orthorhombic Zr$_{3}$AlN (space group Cmcm) was studied in MS0, where its DOS within ~0.2 eV of E$_{F}$ equals 0.533 states/eV per atom.
Within PET-MAD-S 1.6 (machine-learned potential), CaAg2Se4 (space group I41/a) (at 4 GPa) is found to have an average volume per atom of 22.3 Å³ per atom.
Within r²SCAN, orthorhombic CoPt$_{3}$Ni$_{2}$Ta$_{3}$ (space group Imm2) is found to have a DOS within ~0.2 eV of E$_{F}$ of 0.881 states/eV per atom, a spin polarization near the Fermi level of -22.08 % and a maximum site-projected spin moment of 1.925 Bohr magnetons.
triclinic C$_{12}$H$_{11}$Cl$_{3}$CoN$_{6}$ (space group P$\bar{1}$) (external pressure of 2 GPa) was studied in RS-DDH, where its calculated bandgap energy equals 4.69 eV.
Within RPA@r2SCAN, tetragonal MgSc$_{2}$Fe (space group P4/mmm) is found to have a heat of formation of -0.12 eV/atom.
orthorhombic SrLaCuS$_{3}$ (space group Cmcm) (+1.6% axial strain in the [010] direction) was studied in r²SCAN, where its average volume per atom equals 24.0 Å³ per atom.
tetragonal xenon difluoride (space group I4/mmm) (+0.75% axial strain in the [001] direction) was studied in rVV10, where its electron band mass equals 1.21 m0.
Within r²SCAN, tetragonal NiCo$_{6}$In (space group P4/mmm) is found to have a DOS within ~0.2 eV of E$_{F}$ of 0.754 states/eV per atom, a spin polarization near the Fermi level of -60.35 %, a maximum site-projected spin moment of 2.014 Bohr magnetons and an orbital moment of the most magnetic element of 0.078 Bohr magnetons.
Nb3IrPdIn3 (space group P-6) was studied in DFT-LDA, where its DOS within ~0.2 eV of E$_{F}$ equals 0.707 states/eV per atom.
tetragonal Pt$_{5}$SnSb (space group P4/mmm) was studied in SevenNet-0 (machine-learned potential), where its average volume per atom equals 18.0 Å³ per atom.
Within M06-SX, C32H16O6 (space group P21/c) is found to have a calculated minimum direct energy gap of 1.789 eV.
Within r²SCAN, triclinic Ag$_{2}$CuPO$_{4}$ (space group P1) (-0.8% axial strain in the [001] direction) is found to have an electron band mass of 0.94 m0.
Within HSE, trigonal MgHg$_{4}$Zn$_{3}$S$_{8}$ (space group P3m1) is found to have a calculated minimum direct energy gap of 1.486 eV.
hexagonal Hf$_{3}$GeC$_{2}$ (space group P6$_{3}$/mmc) was studied in BEEF-vdW, where its average volume per atom equals 14.9 Å³ per atom.
Ta2NbAl5 (space group I4/mmm) was studied in HSE, where its calculated bandgap energy equals 0.00 eV.
SrMnNiGa2 (space group C2) was studied in HSE, where its net spin moment equals 0.75 μB/atom.